## NiAl5 (space group P4/mmm), (110) surface, 3.9 Å film
DFT (PBEsol) results
remark: doubtful
electronic density of states near the Fermi level (within about 0.2 eV): 0.423 states/eV per atom

## Al<sub>3</sub>In<sub>4</sub>P<sub>6</sub>Sb (space group P1, triclinic), substitutional Se impurity at the P site (site 1 of 6), 1 out of 12
DFT (r2SCAN) results
lattice constant a: 4.153 angstrom
cell parameter along the b axis: 7.075 angstrom
unit cell dimension c: 12.42 angstrom
doped-site bond distance d<sub>avg</sub>, averaged over the 4 nearest neighbours: 2.627 angstrom
relative variation of the volume per atom: 1.558 %

## Cu3Au-type Cu<sub>3</sub>Pt, substitutional Ru impurity at the Pt site, 1 out of 8
DFT (r2SCAN) results
electronic density of states near the Fermi level (within about 0.4 eV): 0.524 states/eV per atom
spin polarization around the Fermi energy: -11.56 %
total spin moment per cell: 1.891 μ_B
maximum site-projected spin moment: 1.327 μ_B

## AuBiSr(11-20) surface (space group P6<sub>3</sub>mc, hexagonal), 4.8 Å thick film
DFT (r2SCAN) results
conduction band minimum below the vacuum level: 3.08 eV

## AgCu2 (space group I4/mmm), (101) surface, 10.6 Å film
rev-vdW-DF2 results
work function: 4.72 eV

## Ca<sub>2</sub>Co<sub>2</sub>CuO<sub>5</sub> (space group Amm2, orthorhombic)
DFT (r2SCAN) results
formation energy: -1.83 eV atom⁻¹

## HfMo<sub>2</sub>N<sub>4</sub>Nb (space group P3m1, trigonal), neutral Nb on the Hf site, 32 atoms/cell
DFT (r2SCAN) results
electronic density of states near the Fermi level (within about 0.4 eV): 0.474 states/eV per atom

## BaRhCu2 (space group R3m)
DFT (PBEsol) results
wavenumber of the lowest-lying optical phonon at the Brillouin zone centre (negative if imaginary): 41.75 cm-1

## In<sub>2</sub>Pd<sub>4</sub>Ti<sub>3</sub> (space group P-3m1, trigonal)
DFT-LDA results
electronic density of states near the Fermi level (within about 0.2 eV): 0.918 states/eV per atom
maximum site-projected spin moment: 0.000 μ_B

## CaSr<sub>8</sub> (space group I4/mmm, tetragonal)
PET-OMat-S (machine-learned potential) results
remark: without LO-TO splitting
highest-frequency Γ mode without LO–TO splitting: 109 cm-1

## Fe<sub>3</sub>Mn<sub>3</sub>Sn<sub>2</sub> (space group Pm, monoclinic)
DFT (r2SCAN) results
net magnetization: 1.90 μB per atom

## magnesium metavanadate(001) surface (space group C2/c, monoclinic), 5.4 Å thick film
r2SCAN+rVV10 results
ionisation energy: 7.71 eV

## yttrium tetraboride (space group P4/mbm, tetragonal), substitutional Ca impurity at the Y site, 1 out of 8
r2SCAN+rVV10 results
substitutional energy: 0.99 eV

## CdAt3 (space group C2), neutral At vacancy (site 3 of 4), 32-atom cell
DD-r2SCANH results
calculated energy gap between occupied and unoccupied states: 1.610 eV
total spin moment per cell: 1 μ_B
maximum site-projected spin moment: 0.118 μ_B

## La2TaN3O (space group Immm)
DFT (PBEsol) results
Θ<sub>D</sub> (elastic): 458.9 K

## stannite-type silver zinc tin sulfide, substitutional W impurity at the Sn site, 1 out of 4
DFT (PBEsol) results
remark: doubtful
substitutional energy: 1.27 eV

## Si<sub>8</sub>Ti<sub>3</sub>W (space group C222, orthorhombic), substitutional Ge impurity at the Si site (next to 9 Si, 4 Ti and 1 W), 1 out of 16
HSE03+SOC results
electronic density of states near the Fermi level (within about 0.4 eV): 0.287 states/eV per atom

## monoclinic sodium hydroxide (space group P2<sub>1</sub>/m, monoclinic), substitutional Mg impurity at the Na site, 1 out of 8
DFT-LDA results
remark: doubtful: it includes the strain energy of another functional's geometry
substitutional energy: -0.06 eV

## Mg<sub>3</sub>Pb<sub>4</sub>S<sub>3</sub>Se<sub>4</sub> (space group Cm, monoclinic), substitutional Sb impurity at the Se site (site 4 of 4), 1 out of 12
N12 results
remark: doubtful: it includes the strain energy of another functional's geometry
substitutional energy: 2.15 eV

## Ga<sub>2</sub>SSe<sub>2</sub>(010) surface (space group Cm, monoclinic), 9.4 Å thick film
PET-OMat-S+D3(BJ) (machine-learned potential) results
surface energy γ: 0.53 J m-2

## HfAgCuIn, (110) film, about 14 Å thick, with Li for the outermost Ag
hybrid DFT (HSE06) results
calculated E<sub>g</sub>: 0.00 eV

## Fe<sub>2</sub>Ni<sub>7</sub> (space group P-31m, trigonal)
hybrid DFT (HSE06) results
electronic density of states near the Fermi level (within about 0.4 eV): 0.218 states/eV per atom
spin polarization around the Fermi energy: -27.85 %
maximum site-projected spin moment: 3.280 μ_B

## GeI<sub>2</sub>Sr<sub>4</sub>Te (space group P2/m, monoclinic), neutral Ge on the I site (site 1 of 2), 32 atoms per supercell, pure elements as reference
r2SCAN+D3(BJ) results
E<sub>f</sub>: 3.60 eV

## ordered Si<sub>3.5</sub>Ge<sub>1.5</sub>C<sub>2</sub> (space group P1, triclinic), neutral Si vacancy (site 2 of 7), 28 atoms/cell
MS0 results
electronic density of states near the Fermi level (within about 0.4 eV): 0.199 states/eV per atom

## AlFO<sub>4</sub>Se (space group P-1, triclinic)
HISS results
calculated widest gap in the density of states around E<sub>F</sub>: 7.031 eV
calculated energy gap between occupied and unoccupied states: 7.031 eV

## As<sub>2</sub>MgPd<sub>7</sub>Sb<sub>2</sub>(001) surface (space group C2/m, monoclinic), 15.0 Å thick film
r2SCAN+SOC results
remark: doubtful: it includes the strain energy of another functional's geometry
surface energy γ: 1.14 J m-2

## Mo<sub>2</sub>S<sub>5</sub>TeW (space group Cm, monoclinic), sheet, layer count 1
r2SCAN+D3(BJ) results
formation energy: -0.81 eV atom⁻¹

## NaPRb<sub>2</sub>(10-10) surface (space group P6<sub>3</sub>/mmc, hexagonal), 13.7 Å thick film
BLYP results
surface energy γ: 0.33 J m-2

## Cu2InSe2S (space group Cc), neutral Se vacancy (next to 3 Cu and 1 In), 36-atom cell, from the pure elements
hybrid DFT (HSE06) results
remark: doubtful: it includes the strain energy of another functional's geometry
E<sub>f</sub>: 0.87 eV

## CSeTiZr (space group P-6m2, hexagonal), neutral Zr self-interstitial, 32 atoms per supercell, pure elements as reference
hybrid DFT (HSE06) results
remark: doubtful: it includes the strain energy of another functional's geometry
E<sub>f</sub>: 8.37 eV

## Pt<sub>2</sub>Sn<sub>3</sub> (space group R-3c, rhombohedral)
DFT (PBEsol) results
formation energy: -0.47 eV atom⁻¹

## Ir<sub>2</sub>MoTi<sub>3</sub>(100) surface (space group Cmmm, orthorhombic), 6.5 Å thick film
DFT (r2SCAN) results
electronic density of states near the Fermi level (within about 0.2 eV): 0.822 states/eV per atom